Simulation summary

compound, case, functional, remark, ground-state intrinsic atomic orbital (IAO) charge on the silicon atom [e]
SiO2 on Si(001) (model 4), "Si atom (bonded to 3 Si at 2.39 to 2.44 Å; 0.0 Å from the defect's centre; 0.5 Å into the Si from the interface) at a Si dangling bond (backed by three Si, a model of the Pb1 centre) (charge -1; 0.5 Å into the Si from the interface) in a stack", HSE06, one small model of the interface, -0.37